{"compound": "amorphous oxide with a metal composition of In:Ga:Zn = 1:1:4", "system": "In atom (bonded to 5 O; 2.66 Å from the defect) at an O vacancy holding two H (charge +2; as one H on metal and a hydroxyl; the missing O was bonded to 1 In and 3 Zn; nearest metals Zn at 1.9 Å, Zn at 2.0 Å, Zn at 2.4 Å, In at 2.6 Å and Ga at 3.1 Å)", "method": "r2SCAN meta-GGA", "remark": "not checked against measurements; a learned potential made the glass; without the cell's charged background, about 0.2 eV higher per unit of positive charge; with the core hole its sign may differ", "In 1s binding energy shift without final-state effects, relative to the In average in the defect-free film [eV]": -0.02, "initial-state chemical shift of the In 1s XPS binding energy from the same atom's defect-free value [eV]": 0.21}
{"compound": "amorphous oxide with a metal composition of In:Ga:Zn = 3:1:2", "system": "In atom (bonded to 5 O; 2.69 Å from the defect) at interstitial H (charge +1; as a hydroxyl; nearest metals In at 2.6 Å, In at 2.7 Å, In at 2.7 Å, Zn at 2.9 Å and Ga at 3.0 Å)", "method": "r2SCAN meta-GGA", "remark": "not checked against measurements; a learned potential made the glass; the structure isn't a minimum in HSE06; without the cell's charged background, about 0.2 eV higher per unit of positive charge; with the core hole its sign may differ", "In 1s binding energy shift without final-state effects, relative to the In average in the defect-free film [eV]": 0.03, "initial-state chemical shift of the In 1s XPS binding energy from the same atom's defect-free value [eV]": -0.12}
{"compound": "non-crystalline InGaZnO4", "system": "In atom (bonded to 5 O; 3.64 Å from the defect) at an O vacancy holding one H (charge +1; as H on metal; the missing O was bonded to 1 In, 1 Ga and 1 Zn; nearest metals Ga at 2.0 Å, In at 2.3 Å, Zn at 2.5 Å, Ga at 2.8 Å and Ga at 3.2 Å)", "method": "r2SCAN meta-GGA", "remark": "not checked against measurements; a learned potential made the glass; without the cell's charged background, about 0.2 eV higher per unit of positive charge; with the core hole its sign may differ", "In 1s binding energy shift without final-state effects, relative to the In average in the defect-free film [eV]": 0.17, "initial-state chemical shift of the In 1s XPS binding energy from the same atom's defect-free value [eV]": 0.06}
{"compound": "amorphous indium-gallium oxide (1:1 In:Ga)", "system": "In atom (bonded to 5 O; 2.57 Å from the defect) at interstitial H (charge -1; as a hydroxyl; nearest metals Ga at 2.5 Å, In at 2.6 Å, Ga at 2.8 Å, In at 3.2 Å and In at 3.3 Å)", "method": "r2SCAN meta-GGA", "remark": "not checked against measurements; a learned potential made the glass; metals trap two of the electrons, and in HSE06 such forms are almost never as stable as charge +1; without the cell's charged background, about 0.2 eV higher per unit of positive charge; with the core hole its sign may differ", "In 1s binding energy shift without final-state effects, relative to the In average in the defect-free film [eV]": -0.34, "initial-state chemical shift of the In 1s XPS binding energy from the same atom's defect-free value [eV]": 0.02}
{"compound": "amorphous oxide with a metal composition of In:Ga:Zn = 4:1:1", "system": "In atom (neighbours O at 2.05, 2.09, 2.14 and 2.20 Å; H at 1.85 Å; nearest metal In at 3.08 Å; 1.85 Å from the defect) at interstitial H (charge -1; as H on metal; nearest metals In at 1.9 Å, In at 2.1 Å, In at 2.9 Å, In at 3.0 Å and Zn at 3.4 Å)", "method": "r2SCAN meta-GGA", "remark": "not checked against measurements; a learned potential made the glass; usually not the lowest form at this charge; without the cell's charged background, about 0.2 eV higher per unit of positive charge; with the core hole its sign may differ", "In 1s binding energy shift without final-state effects, relative to the In average in the defect-free film [eV]": 0.13, "initial-state chemical shift of the In 1s XPS binding energy from the same atom's defect-free value [eV]": -0.06}
{"compound": "amorphous oxide with a metal composition of In:Ga:Zn = 2:1:1", "system": "In atom (bonded to 6 O; 3.91 Å from the defect) at an O vacancy (charge 0; the missing O was bonded to 1 In, 1 Ga and 1 Zn; nearest metals Ga at 1.4 Å, In at 1.8 Å, Zn at 2.0 Å, In at 3.6 Å and In at 3.8 Å)", "method": "r2SCAN meta-GGA", "remark": "not checked against measurements; a learned potential made the glass; with the core hole its sign may differ", "In 1s binding energy shift without final-state effects, relative to the In average in the defect-free film [eV]": -0.31, "initial-state chemical shift of the In 1s XPS binding energy from the same atom's defect-free value [eV]": -0.10}
{"compound": "amorphous oxide with a metal composition of In:Ga:Zn = 5:1:6", "system": "In atom (bonded to 6 O; 2.63 Å from the defect) at interstitial H (charge +1; as a hydroxyl; nearest metals In at 2.6 Å, In at 2.6 Å, In at 2.7 Å, In at 2.8 Å and Zn at 3.5 Å)", "method": "r2SCAN meta-GGA", "remark": "not checked against measurements; a learned potential made the glass; includes a lasting rearrangement of the glass; without the cell's charged background, about 0.2 eV higher per unit of positive charge; with the core hole its sign may differ", "In 1s binding energy shift without final-state effects, relative to the In average in the defect-free film [eV]": 0.01, "initial-state chemical shift of the In 1s XPS binding energy from the same atom's defect-free value [eV]": 0.07}
{"compound": "amorphous oxide with a metal composition of In:Ga:Zn = 10:1:1", "system": "In atom (bonded to 6 O; 3.96 Å from the defect) at an O vacancy holding one H (charge -1; as H on metal; the missing O was bonded to 2 In and 1 Ga; nearest metals Ga at 2.0 Å, In at 2.7 Å, In at 3.0 Å, In at 3.1 Å and In at 3.4 Å)", "method": "r2SCAN meta-GGA", "remark": "not checked against measurements; a learned potential made the glass; it may ionize in a larger cell; metals trap two of the electrons, and in HSE06 such forms are almost never as stable as charge +1; includes a lasting rearrangement of the glass; without the cell's charged background, about 0.2 eV higher per unit of positive charge; with the core hole its sign may differ", "In 1s binding energy shift without final-state effects, relative to the In average in the defect-free film [eV]": -0.04, "initial-state chemical shift of the In 1s XPS binding energy from the same atom's defect-free value [eV]": 0.10}
{"compound": "non-crystalline In2O3", "system": "In atom (bonded to 7 O; 2.79 Å from the defect) at interstitial H (charge +1; as a hydroxyl; nearest metals In at 2.5 Å, In at 2.5 Å, In at 2.7 Å, In at 2.8 Å and In at 2.9 Å)", "method": "r2SCAN meta-GGA", "remark": "not checked against measurements; a learned potential made the glass; without the cell's charged background, about 0.2 eV higher per unit of positive charge; with the core hole its sign may differ", "In 1s binding energy shift without final-state effects, relative to the In average in the defect-free film [eV]": 0.34, "initial-state chemical shift of the In 1s XPS binding energy from the same atom's defect-free value [eV]": 0.15}
{"compound": "amorphous In-Zn oxide (In:Zn = 1:1)", "system": "In atom (bonded to 6 O; 3.83 Å from the defect) at interstitial H (charge +1; as a hydroxyl; nearest metals Zn at 2.4 Å, In at 2.5 Å, Zn at 2.6 Å, In at 2.7 Å and Zn at 2.7 Å)", "method": "r2SCAN meta-GGA", "remark": "not checked against measurements; a learned potential made the glass; includes a lasting rearrangement of the glass; without the cell's charged background, about 0.2 eV higher per unit of positive charge; with the core hole its sign may differ", "In 1s binding energy shift without final-state effects, relative to the In average in the defect-free film [eV]": -0.03, "initial-state chemical shift of the In 1s XPS binding energy from the same atom's defect-free value [eV]": -0.07}